DD-r2SCANH with spin-orbit coupling predicts that Sr₂SbI (space group P6₃/mmc, #194) has a computed energy gap of 2.12 eV.

hybrid DFT (HSE06) predicts that K₂ICl₂ (space group I4/m, #87) has a computed Eg^dir of 1.40 eV.